First-principles data

Q: What does r2SCAN+rVV10 give for La2YAs2 in P4/mbm?
A: The G is 38.9 GPa, the elastic modulus (E) is 98.5 GPa, the Poisson ratio is 0.26, the ρ is 6.33 g/cc, the bulk modulus is 69.8 GPa and the AU is 0.14.

Q: What does r²SCAN give for tetragonal FeNi9Ge2 in P4/mmm?
A: The G is 101 GPa, the elastic modulus (E) is 261 GPa, the Poisson ratio is 0.29, the ρ is 9.18 g/cc, the bulk modulus is 212 GPa and the AU is 0.38.

Q: What does r²SCAN give for cubic MgHfNiIr in F-43m?
A: The G is 49.2 GPa, the elastic modulus (E) is 134 GPa, the Poisson ratio is 0.37, the ρ is 12.2 g/cc, the bulk modulus is 167 GPa and the AU is 2.6.

Task: estimate the r²SCAN result for bcc Na.
Answer: G 2.9 GPa, elastic modulus (E) 7.7 GPa, Poisson ratio 0.33, ρ 1.01 g/cc, bulk modulus 7.7 GPa and AU 7.0
Experimentally, Na (Im-3m) has a shear modulus of 2.53 GPa, a Young's modulus of 6.8 GPa (bcc, 298 K), a Poisson's ratio of 0.342 (bcc), a density of 971 kg/m³ (293 K) and a bulk modulus of 6.8 GPa (300 K).

Q: What does r²SCAN give for hexagonal Ca3Pd2In3Ge in P-62m?
A: The G is 30.6 GPa, the elastic modulus (E) is 78.6 GPa, the Poisson ratio is 0.28, the ρ is 5.99 g/cc, the bulk modulus is 60.0 GPa and the AU is 0.08.

Q: What does r²SCAN give for Y4Pd3Ga in Pmm2?
A: The G is 26.5 GPa, the elastic modulus (E) is 72.0 GPa, the Poisson ratio is 0.36, the ρ is 6.81 g/cc, the bulk modulus is 82.8 GPa and the AU is 0.75.

Q: What does r²SCAN give for tetragonal Sr2MgF6 in I4/mmm?
A: The G is 34.4 GPa, the elastic modulus (E) is 89.0 GPa, the Poisson ratio is 0.29, the ρ is 4.36 g/cc, the bulk modulus is 70.8 GPa and the AU is 0.76.

Q: What does r²SCAN give for monoclinic BaWTeO5F2 in P21/c?
A: The G is 21.8 GPa, the elastic modulus (E) is 56.1 GPa, the Poisson ratio is 0.29, the ρ is 6.17 g/cc, the bulk modulus is 40.5 GPa and the AU is 2.1.

Task: estimate the r²SCAN result for La2Zn4AlSi3 in P-4m2.
Answer: G 46.7 GPa, elastic modulus (E) 118 GPa, Poisson ratio 0.27, ρ 5.73 g/cc, bulk modulus 84.8 GPa and AU 0.32

Q: What does r2SCAN+rVV10 give for monoclinic C6H4F2 in P21/c?
A: The G is 3.8 GPa, the elastic modulus (E) is 10.3 GPa, the Poisson ratio is 0.34, the ρ is 1.60 g/cc, the bulk modulus is 10.8 GPa and the AU is 1.3.

Task: estimate the r²SCAN result for tetragonal MgIr4Zn2Ga in P4/mmm.
Answer: G 103 GPa, elastic modulus (E) 267 GPa, Poisson ratio 0.29, ρ 14.9 g/cc, bulk modulus 214 GPa and AU 0.25

Q: What does r²SCAN give for monoclinic Na2AgF6 in P21/c?
A: The G is 12.4 GPa, the elastic modulus (E) is 30.8 GPa, the Poisson ratio is 0.25, the ρ is 3.51 g/cc, the bulk modulus is 19.9 GPa and the AU is 0.54.

Q: What does r²SCAN give for rhombohedral Cu6In in R-3?
A: The G is 28.1 GPa, the elastic modulus (E) is 78.8 GPa, the Poisson ratio is 0.40, the ρ is 9.08 g/cc, the bulk modulus is 135 GPa and the AU is 32.

Task: estimate the r²SCAN result for SrIrZnSn in R3m.
Answer: G 29.7 GPa, elastic modulus (E) 77.9 GPa, Poisson ratio 0.31, ρ 7.98 g/cc, bulk modulus 65.4 GPa and AU 0.94

Q: What does r²SCAN give for tetragonal Zr2AuIn in P4/mmm?
A: The G is 45.4 GPa, the elastic modulus (E) is 121 GPa, the Poisson ratio is 0.33, the ρ is 9.91 g/cc, the bulk modulus is 117 GPa and the AU is 1.3.

Task: estimate the r²SCAN result for tetragonal LaY2Mg5 in I4/mmm.
Answer: G 25.8 GPa, elastic modulus (E) 63.8 GPa, Poisson ratio 0.24, ρ 3.34 g/cc, bulk modulus 40.1 GPa and AU 1.4